Calculated properties

r²SCAN-L run on Sr2WTiO6 (C2/m), -1.6% [100] uniaxial strain finished: density of states within about 0.2 eV of the Fermi energy = 0.287 states/eV per atom
DFT (r2SCAN) run on MnPt6In (P4/mmm), shear strain of +1.8% between the [110] and [001] directions finished: density of states within about 0.2 eV of the Fermi energy = 0.755 states/eV per atom, degree of spin polarisation around EF = 14.28 %, maximum local spin moment = 4.046 μB, energy relative to the unstrained structure = 1.381 meV per atom, shear stress component = 1.576 GPa
MVS run on LuScMn4C4 (F222), +3.6% (001) biaxial strain finished: density of states within about 0.2 eV of the Fermi energy = 0.808 states/eV per atom
DFT-PBEsol run on ZrTiFe2Ir2Ga2 (P-4m2) finished: density of states within about 0.2 eV of the Fermi energy = 0.193 states/eV per atom
DFT (r2SCAN) run on AgPtAu6 (I4/mmm) finished: density of states within about 0.2 eV of the Fermi energy = 0.304 states/eV per atom, G_VRH = 25.76 GPa, E_Hill = 73.30 GPa, elastic stiffness coefficient c11 = 182.1 GPa, elastic stiffness coefficient c12 = 139.1 GPa, elastic stiffness coefficient c13 = 151.9 GPa
DFT (r2SCAN) run on YSe2 (P42/mnm) finished: density of states within about 0.2 eV of the Fermi energy = 1.162 states/eV per atom
DFT (LDA) run on Tl2LiMnH6 (P-3m1) finished: density of states within about 0.2 eV of the Fermi energy = 0.319 states/eV per atom, degree of spin polarisation around EF = -95.63 %, G_VRH = 12.35 GPa, E_Hill = 31.91 GPa, elastic stiffness coefficient c11 = 41.75 GPa, elastic stiffness coefficient c12 = 11.34 GPa
DFT-PBEsol run on Lu2SnO (P4/nmm), +3% [110] uniaxial strain finished: density of states within about 0.2 eV of the Fermi energy = 0.165 states/eV per atom, energy relative to the unstrained structure = 10.41 meV per atom, σ_uniaxial (tensile > 0) = 5.537 GPa
WC run on Ni6Ga2In (C2/m) finished: density of states within about 0.2 eV of the Fermi energy = 0.824 states/eV per atom
r²SCAN-L run on Ca4Pd2Au (R-3m) finished: density of states within about 0.2 eV of the Fermi energy = 0.438 states/eV per atom
HISS run on Ru2CoPt4Al (P4/mmm) (remark: not the ground state) finished: density of states within about 0.2 eV of the Fermi energy = 0.407 states/eV per atom, degree of spin polarisation around EF = 23.32 %, maximum local spin moment = 2.571 μB
DFT-PBEsol run on WMo (Cmm2) finished: density of states within about 0.2 eV of the Fermi energy = 0.562 states/eV per atom